Simulation summary

| Compound | Symmetry | Case | Method | Result |
|---|---|---|---|---|
| BN | F-43m, cubic | C<sub>B</sub>–Mg<sub>B</sub> complex, charge +1, spin 1/2, about Cs symmetry, nucleus: N with 4 B at 1.55 to 1.57 Å, 2.33 Å from the atom with the most spin | HSE06 hybrid DFT | ¹⁴N isotropic hyperfine coupling constant 5.29 MHz; ¹⁴N dipolar HFCC A<sub>dip</sub> (A∥ = A<sub>iso</sub> + 2A_dip) 4.53 MHz; quadrupolar coupling constant C<sub>Q</sub> for nitrogen-14 0.59 MHz; η<sub>Q</sub> 0.15; Voronoi atomic spin population ρ 0.070 electrons; net s-electron spin within the atom's projector augmented-wave sphere 0.003 electrons |
| wurtzite GaN | P63mc | Sn on Ga's site next to interstitial F, charge +1, spin 1/2, about C1 symmetry, nucleus: N with 4 Ga at 1.93 to 1.96 Å, 2.74 Å from the atom with the most spin | DD-PBE0 on HSE06 geometries | ¹⁴N isotropic hyperfine coupling constant 13.5 MHz; ¹⁴N dipolar HFCC A<sub>dip</sub> (A∥ = A<sub>iso</sub> + 2A_dip) 4.51 MHz; quadrupolar coupling constant C<sub>Q</sub> for nitrogen-14 0.20 MHz; Voronoi atomic spin population ρ 0.083 electrons |